r2SCAN meta-GGA predicts that CuAl2 [Cmcm] (on the lattice of RhAl2) has an average nearest-neighbour interatomic distance of 2.642 Å and a mean Cu-site bond distance (CN = 12) of 2.703 Å.

r2SCAN meta-GGA predicts that Ba4Si2Se7S [Pm] has a direction-averaged hole mass m_h (harmonic mean) of 0.581 m_e, a Γ-point frequency of the computational cell's topmost phonon branch of 504.2 1/cm and a ΔH_mix relative to Ba2SiSe4 (P21/m) and Ba2SiS4 (P21/m) of 4.600 meV per atom.

r2SCAN meta-GGA gives AlSc2Ga2N5 [No. 160] (at 3 GPa) a (V − V_0)/V_0 of -1.250 %.

PET-MAD-S 1.6 (machine-learned potential) predicts that Ge5SnN8 [R-3m] has a Voigt–Reuss–Hill shear modulus of 154.6 GPa, an isotropic Young's modulus in the Voigt–Reuss–Hill (VRH) scheme of 375.1 GPa, a second-order elastic constant C11 of 452.9 GPa, a second-order elastic constant C12 of 119.4 GPa, a second-order elastic constant C13 of 83.73 GPa and a second-order elastic constant C33 of 484.8 GPa.

GGA-PBEsol predicts that NbAlO4 [No. 216] has a ΔH_f of -2.78 eV per atom.

vdW-DF predicts that Cs2KCo3Se6 [C2/m] (-2.4% biaxial strain in the (100) plane) has a calculated E_g of 0.58 eV.

PBEsol+SOC gives InAuRa2O4 [No. 123] a volume per atom of 18.7 Å³/atom.

DD-RSH-CAM+SOC predicts that VAlO4 [No. 13] has a calculated E_g of 3.67 eV.

r2SCAN+rVV10 predicts that RuTi3 [No. 63] has a volume per atom of 15.5 Å³/atom.

HSE06 hybrid DFT predicts that YScGa [P4/nmm] has a volume per atom of 24.3 Å³/atom.

DFT-LDA gives ordered PbS0.6Se0.4 [No. 166] a volume per atom of 26.1 Å³/atom.

GGA-PBEsol predicts that NbGaF6 [P312] (+1.6% biaxial strain in the (0001) plane) (remark: doubtful) has a unit-cell parameter a of 5.707 Å and a unit-cell parameter c of 5.368 Å.